Simulation summary

GaIn2Sn in Fm-3m by r2SCAN => imaginary part of the interband dielectric function at 3 eV 4.4, imaginary part of the interband dielectric function at 5 eV 0.95
Na2MoF5 in C2/c by r2SCAN+U => E_hull 11 meV per atom, volumetric mass density 3.44 g cm⁻³
BaBr6CaSr in P-31c by r2SCAN+rVV10 => volume 37.6 Å3/atom
SnVZr in I4/mmm by r2SCAN with spin–orbit coupling => local orbital moment on V for spin quantisation along the c axis -0.031 μ_B, vanadium orbital moment m_orb for S ∥ a -0.031 μ_B
Mn2SiV in Fm-3m by r2SCAN => magnetization M 0.25 μB per atom
AgPd4W in Pmmm by r2SCAN => volume-normalised absorption cross-section of a small spherical particle in water over 400–700 nm 10 μm²/μm³, volume-normalised absorption cross-section of a small spherical particle in water over 700–1350 nm 3.2 μm²/μm³
C2La2S in C2/c by r2SCAN => volume 20.8 Å3/atom
Al2GaSc in P4/mmm by r2SCAN => shear modulus G 73.2 GPa, Young's modulus (Y) 173 GPa, Poisson ratio 0.19, volumetric mass density 4.16 g cm⁻³, modulus of hydrostatic compression 91.8 GPa, universal anisotropy index A^U 0.01
CaMo5O8 in P21/c by r2SCAN+U => ΔH_f -1.88 eV per atom
Ge2HgS4 in I4/m by r2SCAN+rVV10 shifted to the HSE06 gap => theoretical absorption onset relative to the band gap 0.06 eV, photon energy hν at the 10 per micron onset of direct absorption 3.01 eV, absorption coefficient at 589 nm from direct transitions 1.0 per μm, ideal PCE at 0.5 μm absorber thickness (direct transitions only) 18.4 %
AgCu3Sb4Sr2 in P-4m2 by r2SCAN => shear modulus G 23.2 GPa, Young's modulus (Y) 62.3 GPa, Poisson ratio 0.34, volumetric mass density 6.84 g cm⁻³, modulus of hydrostatic compression 64.9 GPa, universal anisotropy index A^U 0.14
Mo6NbTa in P4/mmm by r2SCAN => 5d-projected local density of states at the Fermi level per eV per tantalum atom 0.26, 4d-projected local density of states at the Fermi level per eV per niobium atom 0.27, 4d-projected local density of states at the Fermi level per eV per molybdenum atom 0.50